Computed values

1. InTe (space group Fm-3m), (001) plane strained biaxially by +0.5%: r²SCAN (remark: without LO-TO splitting) highest Γ-point phonon frequency 89 cm⁻¹
2. B2 ScRu (space group Pm-3m), at 12 GPa: GGA-PBE (remark: without LO-TO splitting) highest Γ-point phonon frequency 236 cm⁻¹
3. ordered PdSi0.5Ge0.5 (space group Pmc21): SevenNet-0 (machine-learned potential) (remark: without LO-TO splitting) highest Γ-point phonon frequency 304 cm⁻¹
4. YGaN2 (space group P3m1): GGA-PBEsol (remark: without LO-TO splitting) highest Γ-point phonon frequency 629 cm⁻¹
5. MgIn2S4 (space group Fd-3m): GGA-PBEsol (remark: without LO-TO splitting) highest Γ-point phonon frequency 346 cm⁻¹
6. BiSbS3, sheet: GGA-PBEsol (remark: without LO-TO splitting) highest Γ-point phonon frequency 276 cm⁻¹
7. LiInO2 (space group I41/amd), -1% strain applied along the [001] axis: GGA-PBEsol (remark: without LO-TO splitting) highest Γ-point phonon frequency 534 cm⁻¹
8. marcasite-type RuSb2 (space group Pnnm), +1% biaxial strain in the (001) plane: GGA-PBEsol (remark: without LO-TO splitting) highest Γ-point phonon frequency 238 cm⁻¹